Computed values

[DFT (r2SCAN)] orthorhombic ordered Si0.375Ge0.625 in #25: energy of formation = 0.01 eV per atom
[r²SCAN+rVV10] monoclinic ordered Ge0.375Si0.625 in #8 (remark: doubtful: it includes the strain energy of another functional's geometry): energy of formation = 0.01 eV per atom
[PBE+D3(BJ)] SnS2 in I-42d: energy of formation = -0.42 eV per atom [experimental value: SnS2 (P-3m1): formation enthalpy -167.4 kJ/mol, or -0.5783 eV/atom (298 K)]
[DFT-LDA] orthorhombic HgCd2BeSe4 in #25 (remark: doubtful: it includes the strain energy of another functional's geometry): energy of formation = -0.48 eV per atom
[DFT (r2SCAN)] monoclinic ordered Si0.75Ge0.25O2 in #5 (remark: doubtful: it includes the strain energy of another functional's geometry): energy of formation = -2.62 eV per atom
[DFT-LDA] cubic In3La in #221: energy of formation = -0.54 eV per atom [experimental value: formation enthalpy -49.94 kcal/mol, or -0.5414 eV/atom (AuCu3 type, 298 K, DTA)]
[SevenNet-0 (machine-learned potential)] orthorhombic CuIrMoW in #25: energy of formation = -0.10 eV per atom
[DFT (PBE)] NbHf3Se8, ultrathin sheet: energy of formation = -1.23 eV per atom